DFT results

| crystal | space group | theory | result |
|---|---|---|---|
| WZr2Mo2C5 (tungsten zirconium molybdenum carbide) | R3m, no. 160 | PET-OMAD-S (machine-learned potential) | C44 113.7 GPa; Poisson's ratio (Hill) 0.315; longitudinal acoustic velocity (polycrystalline average) 6.864 km/s; speed of sound (shear waves, polycrystal) 3.568 km/s; Debye temperature ΘD from the average sound velocity 533.2 K |
| Ir2Se3 (iridium selenide) | R-3m, no. 166 | LDA | DOS within ~0.2 eV of EF 0.754 states/eV per atom |